{"compound": "bixbyite In2O3", "space_group": "Ia-3", "system": "C on O's site next to Ga on In's site, charge +2, on the In site with 6 O at 2.13 to 2.23 Å, atom: Ga with 3 O at 1.87 to 1.89 Å and 1 C at 1.90 Å, part of the defect", "method": "r2SCAN ΔSCF", "remark": "such values missed their lab check, which had only other elements", "initial-state part of the Ga 2p shift (relative to Ga on In's site at charge 0) [eV]": 1.29}
{"compound": "amorphous HfO2 on amorphous InGa3Zn2O8", "system": "Ga atom (bonded to 5 O at 1.82 to 2.03 Å; 4.1 Å from the defect's centre; 2.2 Å into the amorphous InGa3Zn2O8 from the interface) at C on O's site with added H (charge +4; spin moment 1 μB; 1.0 Å into the amorphous InGa3Zn2O8 from the interface) in a stack", "method": "PBEsol ΔSCF on HSE06 geometries", "remark": "atoms' shifts narrowly missed their lab check; one small model of the interface; includes a wider rearrangement of the stack; atoms move off their sites; a lower structure may be missing", "initial-state part of the Ga 2p shift (relative to the same atom without the defect) [eV]": 0.51, "final-state (screening) part of the Ga 2p shift (relative to the same atom without the defect) [eV]": -0.10}
{"compound": "GaAs", "system": "As vacancy (V_{As}), charge +3, atom: Ga with 3 As at 2.39 Å, 3.0 Å from the defect", "method": "r2SCAN ΔSCF", "remark": "such values missed their lab check, which had only other elements; one k-point can split like atoms by about 0.3 eV", "initial-state part of the Ga 2p shift (relative to the perfect crystal) [eV]": 1.23}
{"compound": "GaN with Si3N4 films on its polar faces", "system": "Ga atom (bonded to 3 N at 1.92 to 1.98 Å; 1.8 Å from the defect's centre; 0.8 Å into the GaN from the interface at the Ga face (0001) of GaN) at an N vacancy (charge 0; spin moment 1 μB; 1.4 Å into the GaN from the interface at the Ga face (0001) of GaN) in a stack", "method": "PBEsol ΔSCF on HSE06 geometries", "remark": "atoms' shifts narrowly missed their lab check; one small model of the interface", "initial-state part of the Ga 2p shift (relative to the same atom without the defect) [eV]": 0.49}